Calculated properties

* hexagonal aluminum nitride (AlN) (P6₃mc, #186), wurtzite structure, in shear on (0001) along [2-1-10], other stresses relaxed: r²SCAN d_min(Al–N) at peak stress (neighbor pairs of the unstrained lattice) 1.86 Å, d_max(Al–N) at peak stress over pairs that are neighbors at zero strain 1.95 Å